First-principles data

CuAgB2C8N8 (F-43m) | WC (remark: doubtful: it includes the strain energy of another functional's geometry) | enthalpy of mixing ΔH_mix from the P-43m end members CuBC4N4 and AgBC4N4: 23.25 meV atom⁻¹